## ordered Ge1.5Si0.5C (space group Cm, No. 8), at 5 GPa
DFT (r2SCAN) results
cell length a: 11.31 angstrom
lattice constant b: 3.391 angstrom
c lattice constant: 4.926 angstrom
D_calc: 5.250 g/cm³
mean nearest-neighbor separation: 1.845 angstrom
minimum first-shell coordination distance d_min of Si: 1.897 angstrom

## intermetallic Ru2Co3Ni (space group Pm, No. 6), at 3 GPa
DFT (r2SCAN) results
cell length a: 6.033 angstrom
lattice constant b: 2.587 angstrom
c lattice constant: 9.277 angstrom
D_calc: 10.38 g/cm³
mean nearest-neighbor separation: 2.471 angstrom
minimum first-shell coordination distance d_min of Ni: 2.451 angstrom

## ordered Sr0.5Ca0.5O (space group R-3m, No. 166), +2% biaxial strain in the (0001) plane
hybrid DFT (HSE06) results
cell length a: 3.596 angstrom
c lattice constant: 17.12 angstrom
D_calc: 4.149 g/cm³
mean nearest-neighbor separation: 2.498 angstrom
minimum first-shell coordination distance d_min of Sr: 2.563 angstrom
maximum first-shell bond length around strontium: 2.563 angstrom

## Fe7Ni3 (space group C2/m), +1% uniaxial strain along [001]
DFT (PBEsol) results
cell length a: 12.88 angstrom
lattice constant b: 3.406 angstrom
c lattice constant: 5.047 angstrom
D_calc: 8.665 g/cm³
mean nearest-neighbor separation: 2.443 angstrom
minimum first-shell coordination distance d_min of Ni: 2.443 angstrom

## iron nickel silicide (Fe5Ni4Si3) (space group Imm2, No. 44), Imm2 order with 67% unlike pairs
DFT (PBEsol) results
cell length a: 3.940 angstrom
lattice constant b: 11.81 angstrom
c lattice constant: 5.570 angstrom
D_calc: 7.665 g/cm³
mean nearest-neighbor separation: 2.396 angstrom

## intermetallic Rh2CoPtAl4 (space group R-3m, No. 166), +1% biaxial strain in the (0001) plane
DFT (PBEsol) results
cell length a: 4.231 angstrom
c lattice constant: 20.42 angstrom
D_calc: 8.933 g/cm³
mean nearest-neighbor separation: 2.498 angstrom
minimum first-shell coordination distance d_min of Al: 2.457 angstrom
maximum first-shell bond length around aluminum: 3.091 angstrom

## titanium vanadium aluminum carbide (Ti5VAlC3) (space group R3m, No. 160), -1% uniaxial strain along [0001]
DFT (PBEsol) results
cell length a: 3.010 angstrom
c lattice constant: 47.94 angstrom
D_calc: 4.681 g/cm³
mean nearest-neighbor separation: 2.227 angstrom
minimum first-shell coordination distance d_min of Ti: 2.046 angstrom
maximum first-shell bond length around titanium: 2.165 angstrom

## iron bismuth fluoride (FeBi2F8) (space group C2/m, No. 12), +0.5% biaxial strain in the (001) plane
hybrid DFT (HSE06) results
cell length a: 10.04 angstrom
lattice constant b: 7.377 angstrom
c lattice constant: 4.756 angstrom
D_calc: 6.290 g/cm³
mean nearest-neighbor separation: 2.107 angstrom
minimum first-shell coordination distance d_min of Bi: 2.135 angstrom

## intermetallic Fe2Co2Pd3 (space group R3m, No. 160), +2.4% biaxial strain in the (0001) plane
DFT (PBEsol) results
cell length a: 2.732 angstrom
c lattice constant: 42.47 angstrom
D_calc: 9.957 g/cm³
mean nearest-neighbor separation: 2.463 angstrom
minimum first-shell coordination distance d_min of Pd: 2.588 angstrom
maximum first-shell bond length around palladium: 2.796 angstrom

## intermetallic ScMn2Al5 (space group I4/mmm, No. 139), +1.6% biaxial strain in the (001) plane
DFT (r2SCAN) results
cell length a: 4.039 angstrom
c lattice constant: 15.50 angstrom
D_calc: 3.804 g/cm³
mean nearest-neighbor separation: 2.661 angstrom
minimum first-shell coordination distance d_min of Al: 2.596 angstrom
maximum first-shell bond length around aluminum: 2.929 angstrom

## Ga4Al3N3As4 (space group Imm2, No. 44), +2% biaxial strain in the (010) plane
DFT (r2SCAN) results
cell length a: 3.741 angstrom
lattice constant b: 3.633 angstrom
c lattice constant: 35.93 angstrom
D_calc: 4.771 g/cm³
mean nearest-neighbor separation: 2.204 angstrom
minimum first-shell coordination distance d_min of Ga: 2.042 angstrom

## BaSc2FeO6 (space group R-3)
DFT (r2SCAN) results
cell length a: 5.742 angstrom
c lattice constant: 13.92 angstrom
D_calc: 4.750 g/cm³
mean nearest-neighbor separation: 2.013 angstrom

## CsCl-type scandium monoantimonide
DFT (r2SCAN) results
cell length a: 3.625 angstrom
D_calc: 5.811 g/cm³
mean nearest-neighbor separation: 3.140 angstrom

## molybdenum chromium gallium carbide (MoCrGaC) (space group P-3m1, No. 164)
DFT (r2SCAN) results
cell length a: 2.938 angstrom
c lattice constant: 12.88 angstrom
D_calc: 7.919 g/cm³
mean nearest-neighbor separation: 2.189 angstrom

## In5N2As2Sb (space group R3m, No. 160), -1% uniaxial strain along [0001]
DFT (r2SCAN) results
cell length a: 4.045 angstrom
c lattice constant: 50.70 angstrom
D_calc: 6.058 g/cm³
mean nearest-neighbor separation: 2.376 angstrom
minimum first-shell coordination distance d_min of Sb: 2.750 angstrom
maximum first-shell bond length around antimony: 2.815 angstrom

## intermetallic Ta3Cr2Mo4 (space group P-3m1, No. 164), +2.25% uniaxial strain along [1-100]
DFT (r2SCAN) results
cell length a: 4.514 angstrom
c lattice constant: 8.060 angstrom
D_calc: 12.23 g/cm³
mean nearest-neighbor separation: 2.649 angstrom
minimum first-shell coordination distance d_min of Ta: 2.669 angstrom
maximum first-shell bond length around tantalum: 2.792 angstrom